Computed values

Task: estimate the r²SCAN result for F on O's site in amorphous InGaZnO4 (charge +1, as a fluoride ion, with F bonded to In at 2.14 Å, In at 2.23 Å, Zn at 2.35 Å) (remark: a learned potential made the glass).
Answer: highest harmonic wavenumber of the defect's atoms, with the host held 357 cm-1 and Bader charge of that F -0.78 e